First-principles data

According to DFT (r2SCAN), an O atom (bonded to 4 In; 3.26 Å from the defect) at an O vacancy with one H 2.4 Å away (charge -1; as H on metal; the missing O was bonded to 1 In, 1 Ga and 2 Zn; the metals nearest to the vacant site are In at 1.7 Å, In at 1.9 Å, Ga at 2.5 Å, In at 2.5 Å and In at 3.4 Å) in a-In–Ga–Zn–O with cation ratio In:Ga:Zn = 3:2:1 (remark: not checked against measurements; a learned potential made the glass; it may ionize in a larger cell; metals trap two of the electrons, and in HSE06 such forms are almost never as stable as charge +1; without the cell's charged background, about 0.2 eV higher per unit of positive charge; with the core hole its sign may differ) has an O 1s XPS binding energy shift (initial-state approximation) referenced to the mean of all O sites in the defect-free film of -0.14 eV and an initial-state O 1s core-level binding energy shift relative to the same atom in the defect-free structure of -0.23 eV.